Computed values

Q: What does r2SCAN + transition-state theory with r2SCAN vibrations give for orthorhombic Ni₅Al₃ (No. 65) (stoichiometric, a < b) (remark: this method missed its lab check on diffusion in compounds; a lower path may exist)?
A: The Ea(Df.u., ∥ c, 300 °C) for net transport of whole formula units, non-tracer is 3.03 eV, the common logarithm of the c-axis net-transport diffusivity (not the tracer value) of whole formula units in cm²/s at 100 °C is -41.9, the common logarithm of the c-axis net-transport diffusivity (not the tracer value) of whole formula units in cm²/s at 300 °C is -27.7, the common logarithm of the c-axis net-transport diffusivity (not the tracer value) of whole formula units in cm²/s at 400 °C is -23.7, the D0,c(formula unit), net transport, not tracer is 0.08 cm²/s and the activation volume of the effective mass-transport diffusion coefficient of complete formula units, non-tracer, ∥ c is 0.85 atomic volumes.

Task: estimate the RPBE on r2SCAN geometries result for Co diffusion via vacancies in trigonal W₂C (No. 162) (on the W sublattice, in a pair with one W vacancy).
Answer: magnetic moment of Co at the transition state 0.74 Bohr magnetons

Q: What does r2SCAN-D4//ωB97X-D3(BJ) give for the reactant complex of the gas-phase reaction MoH2Cp2 + Si(O)(OSiH3)2 → MoH(OSiH(OSiH3)2)Cp2 (singlet; second reactant: a molecular model of a silanone, which is an Si=O; surface modeled: silica) (remark: not checked against measurements)?
A: The ΔH_298 with respect to the isolated reactants is -107.0 kJ mol⁻¹.

Q: What does optB88-vdW//rev-vdW-DF2 give for SiH(CH₃)₃ on the (111) surface of nickel (remark: the same calculation in rev-vdW-DF2 missed its lab check)?
A: The adsorption energy ΔE_ads (exothermic negative) is -0.53 eV and the reaction energy to form it from the gases CH₄, SiH₄ and H₂ is 0.14 eV.